DFT results

compound & theory & log10 k_fwd (s⁻¹ per site, unit coverages) at 200 °C & log10 k_fwd (s⁻¹ per site, unit coverages) at 300 °C & log10 k_fwd (s⁻¹ per site, unit coverages) at 400 °C & base-10 logarithm of the per-site reverse rate constant in s⁻¹ at 300 °C and unit coverages \\
\hline
the reaction Mo(C6H6)2* + O* → Mo(cyclo[CCHCHCHCHCH])(C6H6)* + OH* on Mo(110) & harmonic transition-state theory on RPBE//rev-vdW-DF2 & -1.6 & 0.9 & 2.7 & -11.2 \\